Calculated properties

When Pt2CoNiGe2 (#115) is calculated with PBEsol, the enthalpy of formation is -0.35 eV atom⁻¹.

When Fe3B (triiron boride) (#121) ((001)-plane biaxial strain: +3%, cell clamped out of plane) is calculated with PBEsol, the average nearest-neighbor distance is 2.149 Å, the minimum distance from B to its nearest neighbors is 2.135 Å and the first-shell B bond distance (max.) is 2.187 Å.

We ran r²SCAN on Hf3ZrPd4Ge4 (#8) (under uniaxial strain of +0.5% in the [100] direction) and found that its volume per atom is 17.6 Å³/atom.

We ran PET-OMat-S (machine-learned potential) on V2Ir (I4/mmm) and found that its lowest zone-center optical phonon frequency (negative if imaginary) is 166.6 1/cm.

We ran PBEsol on MgHg2Be2Te5 (#160) and found that its enthalpy of formation is -0.27 eV atom⁻¹.

When RbNa2Au3BiAs (#160) is calculated with SCAN, the calculated band-gap energy is 0.45 eV.

We ran MACE-MPA-0 (machine-learned potential) on ScCr2Si2 (I4/mmm) (remark: not the ground state; without LO-TO splitting) and found that its highest phonon wavenumber at q = 0 (without LO–TO splitting) is 395 1/cm.

We ran HSE06@PBE on InGaSSe (#31) ((001)-plane biaxial strain: +2%, cell clamped out of plane) and found that its calculated band-gap energy is 2.15 eV.

We ran PBEsol on Lu2O (#164) and found that its enthalpy of formation is -1.86 eV atom⁻¹.

We ran LDA on MnGe4S5 (#79) (remark: not the ground state; doubtful: it includes the strain energy of another functional's geometry) and found that its enthalpy of formation is -0.34 eV atom⁻¹.

When Fe5Si (#12) (spin-restricted) is calculated with r²SCAN+rVV10, the calculated band-gap energy is 0.00 eV.

When Mo7Co6 (#166) is calculated with HSE06, the enthalpy of formation is 0.41 eV atom⁻¹.